Simulation summary

[PET-MAD-S 1.6 (machine-learned potential)] AuCu3Sn4 in No. 12, -0.75% biaxial strain in the (001) plane: cell volume per atom = 20 A^3/atom